DFT results

interstitial hydrogen in amorphous InGaZnO4 quenched at 270 K/ps / HSE06 (relaxed in HSE06) (remark: a learned potential made the glass; probably too shallow; leaves out levels buried in the valence band) / site-to-site standard deviation of the filled Kohn-Sham H level, q = -1 0.20 eV
interstitial H in non-crystalline In2O3 / HISS (remark: a learned potential made the glass; leaves out levels buried in the valence band) / site-to-site standard deviation of the filled Kohn-Sham H level, q = -1 0.17 eV
H at an interstitial site in amorphous In-Ga oxide (In:Ga = 3:1 at. ratio) / HSE06 (remark: a learned potential made the glass; probably too shallow; leaves out levels buried in the valence band; some of its traps are shallow in r2SCAN, and may ionise in a larger cell) / site-to-site standard deviation of the filled Kohn-Sham H level, q = -1 0.26 eV